With r²SCAN, we obtain for O on N's site next to interstitial O in beta-Si3N4 (P63/m) (charge -1, Cs symmetry, atom: the defect's O with the shorter distance to its nearest Si, with 2 Si as neighbours) (remark: the structure may be metastable in r2SCAN) a largest wavenumber from the one-atom partial Hessian (rest of the lattice frozen) of 819 cm^-1, an Einstein wavenumber along the intermediate principal axis (all other atoms fixed) of 445 cm^-1 and a lowest principal Einstein frequency of the atom with the rest of the lattice held fixed of 314 cm^-1.

With HSE06 at r2SCAN's lattice, we obtain for a defect pair of a C-on-O substitution and a Mg-on-Hf substitution in monoclinic hafnia (P2₁/c, no. 14) (charge -2, at a 3-fold site of O, C1 symmetry, atom: the defect's C, with 1 O and 3 Hf as neighbours) a largest wavenumber from the one-atom partial Hessian (rest of the lattice frozen) of 767 cm^-1.

Calculations on Cl on C's site in 4H-SiC (P63mc) (4H polytype, charge -1, Cs symmetry, atom: the defect's Cl, with 4 Si as neighbours) with HSE06 at r2SCAN's lattice yield a largest wavenumber from the one-atom partial Hessian (rest of the lattice frozen) of 305 cm^-1.

Calculations on a defect pair of a substitutional Te dopant and an interstitial O atom in silicon (charge +1, Cs symmetry, atom: the defect's O, with 2 Si as neighbours) with r²SCAN yield a largest wavenumber from the one-atom partial Hessian (rest of the lattice frozen) of 1019 cm^-1, an Einstein wavenumber along the intermediate principal axis (all other atoms fixed) of 217 cm^-1 and a lowest principal Einstein frequency of the atom with the rest of the lattice held fixed of 140 cm^-1.

Calculations on a defect pair of a Hf-on-Si substitution and an O self-interstitial in quartz (silica) (P3₂21, no. 154) (charge -1, C1 symmetry, atom: the defect's O, with 1 Si, 1 Hf and 1 O as neighbours) with HSE06 at r2SCAN's lattice yield a largest wavenumber from the one-atom partial Hessian (rest of the lattice frozen) of 567 cm^-1.